First-principles data

| Compound | Space group | Theory | Remark | Result |
|---|---|---|---|---|
| Y3RhSi3 | Pnma, No. 62 | r²SCAN | - | calculated electronic band gap 0.00 eV |
| K2Ni2CrSe4 | C2/m | r²SCAN | - | formation energy -0.83 eV/atom |
| Ca8Au2Bi | C2/m, No. 12 | r²SCAN | elastically unstable | stiffness coefficient c46 0.9 GPa |
| TiPd4Pt3 | Immm, No. 71 | r²SCAN | - | color coordinate L* 86; CIELAB a* 2; color parameter b* 1; CIELAB chroma C* 2 |